Calculated properties

VPd (P4/mmm) by r2SCAN, from the Fermi surface => mean plasma frequency 4.54 eV
Zr4CuAl (I422) by r2SCAN, from the Fermi surface => mean plasma frequency 2.22 eV
Bi3InTe4 (Pm) by r2SCAN+rVV10, from the Fermi surface => mean plasma frequency 0.98 eV
MoN (P63/mmc) by r2SCAN, from the Fermi surface => mean plasma frequency 6.87 eV
Hf4NbN4 (I4/m) by r2SCAN, from the Fermi surface => mean plasma frequency 3.81 eV
ordered Hf0.5Zr0.5Pt3 (P4/mmm) by r2SCAN, from the Fermi surface => mean plasma frequency 2.20 eV
Sc3TiN4 (Cmmm) by r2SCAN, from the Fermi surface => mean plasma frequency 4.69 eV
BaNb4O5F (P4/mmm) by r2SCAN, from the Fermi surface => mean plasma frequency 3.02 eV